compound	system	theory	remark	result
amorphous SiO2 with 4.1 OH per nm²	inhibitor layer of p-toluidine (bound by toluidine + OH* → C7H8N* + H2O), 1.45 nm² cell	ωB97M-V//r2SCAN+rVV10	r2SCAN+rVV10 missed its lab check on layers' densities and losses; one patch of a glass that a learned potential made; the full layer is unfavourable at 200 °C and 100 Pa; the slab has a lower form; this layer may not form	reaction energy per added molecule (from 2.8 to 3.4 per nm²) 0.00 eV; reaction energy per added molecule (from 3.4 to 4.1 per nm²) 0.80 eV
clean Co(0001)	inhibitor layer of butanethiol (bound by BuSH → C4H9S* + ½ H2), 1.47 nm² of surface per supercell	RPBE//r2SCAN+rVV10	r2SCAN+rVV10 missed its lab check on layers' densities and losses	reaction energy per added molecule (from 0 to 0.7 per nm²) -0.80 eV; reaction energy per added molecule (from 0.7 to 1.4 per nm²) -0.65 eV; reaction energy per added molecule (from 1.4 to 2 per nm²) -0.46 eV; reaction energy per added molecule (from 2 to 2.7 per nm²) -0.37 eV; reaction energy per added molecule (from 2.7 to 3.4 per nm²) -0.67 eV; reaction energy per added molecule (from 3.4 to 4.1 per nm²) -0.11 eV
bare Cu(111)	ordered monolayer of the alcohol C4H10O (R-OH → RO* + ½ H2, R = butyl)	BEEF-vdW on rev-vdW-DF2 geometries	not checked against measurements; a small difference, which magnifies errors	reaction energy per added molecule (on going from 3.64 to 4.55 per nm², negative if favourable) 0.0 eV; reaction energy per added molecule (on going from 4.55 to 5.21 per nm², negative if favourable) 0.5 eV
clean anatase TiO2(101) surface	ordered monolayer of the thiol C12H10S (R-SH → RS* + H*, R = biphenyl-4-yl, H* on a surface anion)	optB88-vdW on rev-vdW-DF2 geometries	not checked against measurements; a small difference, which magnifies errors; at one density or more, protons moved, so the layer isn't quite the equation's product	reaction energy per added molecule (on going from 2.58 to 3.45 per nm², negative if favourable) -1.4 eV; reaction energy per added molecule (on going from 3.45 to 5.17 per nm², negative if favourable) -0.3 eV
clean W(110)	ordered monolayer of the phosphonic acid C6H7O3P (R-PO(OH)2 → RPO3* + H2, R = phenyl)	BEEF-vdW on rev-vdW-DF2 geometries	not checked against measurements; a small difference, which magnifies errors	reaction energy per added molecule (on going from 3.54 to 4.04 per nm², negative if favourable) -4.0 eV; reaction energy per added molecule (on going from 4.04 to 4.72 per nm², negative if favourable) -2.3 eV
clean Mo(110)	ordered monolayer of the thiol C18H38S (R-SH → RS* + ½ H2, R = octadecyl)	rev-vdW-DF2	not checked against measurements; a small difference, which magnifies errors	reaction energy per added molecule (on going from 3.58 to 4.09 per nm², negative if favourable) -3.5 eV; reaction energy per added molecule (on going from 4.09 to 4.77 per nm², negative if favourable) -3.7 eV
clean Ru(0001)	ordered monolayer of the amine C4H11N (R-NH2 → RNH2*, R = butyl)	BEEF-vdW on rev-vdW-DF2 geometries	not checked against measurements; a small difference, which magnifies errors	reaction energy per added molecule (on going from 3.97 to 4.54 per nm², negative if favourable) -1.3 eV; reaction energy per added molecule (on going from 4.54 to 5.29 per nm², negative if favourable) -0.6 eV
bare TiN(100)	inhibitor layer of diethyl sulfide (bound by Et2S → C2H5S* + C2H5*), 1.78 nm² cell	RPBE//r2SCAN+rVV10	r2SCAN+rVV10 missed its lab check on layers' densities and losses; its electronic state is in doubt	reaction energy per added molecule (from 2.2 to 2.8 per nm²) 1.26 eV